Computed values

spinel magnesium orthosilicate(100) by DFT (r2SCAN) => VBM depth below vacuum 7.7 eV
tetragonal Al4 Fe3 Li1 [I4/mmm, No. 139] by DFT-PBEsol => total magnetic moment per atom 0.1 Bohr magnetons per atom
monoclinic F1 Li1 Mn1 Mo1 O4 [Cc, No. 9] by hybrid DFT (HSE06) => mean AM spin splitting at the HSE06 level 0.114 eV
SrCaS2 [R-3m] by DFT (r2SCAN) => total magnetic moment per atom 0.0 Bohr magnetons per atom
triclinic As1 F8 Sc1 [P-1, No. 2] by r2SCAN+rVV10 => mean atomic volume 13 Å³ per atom
monoclinic Ca1 Fe1 In1 [P2/m, No. 10] by DFT (r2SCAN) => theoretical band gap 0.0 eV
Mn3Fe9O16 [P2] by r2SCAN+U => site magnetic moment (max.) 4.12 μ_B, saturation magnetic polarisation J<sub>s</sub> 0.73 T, E(lowest non-FM order) − E(FM) -251 meV per magnetic atom
triclinic Bi1 Ge1 S4 [P1, No. 1], no spin by r2SCAN+rVV10 => theoretical min. direct gap 1.53 eV
monoclinic Br4 Cl2 K2 Mn1 [C2/m, No. 12] by r2SCAN+U+rVV10 => mean atomic volume 28 Å³ per atom
Ag3Sn2Te5 [R-3m] by r2SCAN+rVV10 => ρ 7.48 g/cm³, decomposition energy ΔE<sub>d</sub> (compound minus competing phases) 27 meV atom⁻¹, cohesive energy 3.05 eV/atom, electronic DOS g(E<sub>F</sub>) 0.54 per eV per atom
monoclinic La2 O4 Si1 [P2<sub>1</sub>, No. 4] by DFT (r2SCAN) => mean atomic volume 16 Å³ per atom
rhombohedral Co1 Ge7 [R-3m, No. 166] by DFT (r2SCAN) => theoretical band gap 0.0 eV
LiMg8Mn2ScV3O15 [Cm] by r2SCAN+U => shear modulus of elasticity 112 GPa, tensile modulus 273 GPa
SiOSe [Cmc21], no spin by r2SCAN+rVV10 => mean atomic volume 20 Å³ per atom
Nb3AlC [Cmcm] by DFT (r2SCAN) => formation energy per atom -0.5 eV/atom
Na2MgS2 [Ibam] by hybrid DFT (HSE06) => formation energy per atom -1.3 eV/atom
orthorhombic O5 Sc2 W1 [Pbca, No. 61] by DFT (r2SCAN) => total magnetic moment per atom 0.0 Bohr magnetons per atom
CuAl2Sn2P5 [I4/mmm] by r2SCAN+rVV10 => mean atomic volume 18 Å³ per atom
monoclinic B3 Y4 [C2/m, No. 12] by DFT (r2SCAN) => formation energy per atom -0.4 eV/atom
rhombohedral Cl6 Hg1 Re1(10-11) [R-3, No. 148] by r2SCAN+rVV10 => E<sub>surf</sub> 0.4 J/m²
Na2TiO2S [Cmcm] by r2SCAN+rVV10 => total magnetic moment per atom 0.0 Bohr magnetons per atom
monoclinic As<sub>2</sub>Se<sub>3</sub> (arsenic triselenide) [C2/m, No. 12] by r2SCAN+D4 => shear modulus of elasticity 19 GPa, tensile modulus 46 GPa [observed: As2Se3 (amorphous): shear modulus 8 GPa; As2Se3 (amorphous, glass): Young's modulus 18.3 GPa]
trigonal Al1 Fe1 H6 Na1 [P312, No. 149] by DFT (r2SCAN) => ρ 2.32 g/cm³, decomposition energy ΔE<sub>d</sub> (compound minus competing phases) -48 meV atom⁻¹, cohesive energy 2.80 eV/atom
rhombohedral Ca1 Cu1 Mn1 Se4 Zn1 [R3m, No. 160] by DFT (r2SCAN) (remark: the magnetic order is undecided) => site magnetic moment (max.) 4.10 μ_B, saturation magnetic polarisation J<sub>s</sub> 0.00 T, absolute DOS spin polarization at E<sub>F</sub> 0.00 %, E(lowest non-FM order) − E(FM) 0.0 meV per magnetic atom
orthorhombic Bi1 Li5 O1 [Pnma, No. 62] by r2SCAN+rVV10 => formation energy per atom -1.2 eV/atom
monoclinic I6 Sr2 Zn1 [Pc, No. 7] by DFT (r2SCAN) => total magnetic moment per atom 0.0 Bohr magnetons per atom
rhombohedral C2 Fe1 Nb1 [R-3m, No. 166], double counting: fixed, bands: pbesol, kelvin: 600 by PBEsol+DMFT at 600 K with a fixed double counting, paramagnetic => DMFT spectral gap in the paramagnetic state 0.0 eV, effective mass enhancement from dynamical mean-field theory 1.40, electronic specific heat coefficient γ per formula unit from dynamical mean-field theory 8.3 mJ/(mol K²), largest long-lived local moment along one axis in paramagnetic DMFT 0.40 μ_B, highest DMFT-calculated instantaneous local moment along the quantization axis 1.69 μ_B
hexagonal Ge3 Rh3 Ta1 [P6<sub>3</sub>/mmc, No. 194] by DFT (r2SCAN) => formation energy per atom -0.2 eV/atom
trigonal Si<sub>8</sub>C<sub>7</sub>ONH [P3m1, No. 156] by DFT (r2SCAN) => total magnetic moment per atom 0.0 Bohr magnetons per atom
monoclinic RuO<sub>3</sub> (ruthenium trioxide) [P2<sub>1</sub>/c, No. 14] by r2SCAN+rVV10 => formation energy per atom -0.8 eV/atom
monoclinic Ir1 O7 Ru2 [P2<sub>1</sub>/c, No. 14] by r2SCAN+rVV10 => mean atomic volume 10 Å³ per atom
orthorhombic Fe3 Mo4 Si5 [Amm2, No. 38], no spin by DFT (r2SCAN) => formation energy per atom -0.3 eV/atom